Computed values

NbPt2SSe5 [P3m1]
functional: HSE06+D3(BJ)
calculated band gap E_g: 0.00 eV

PtIn2GeO6 [R3]
functional: PBEsol
cell volume per atom: 11.9 A^3/atom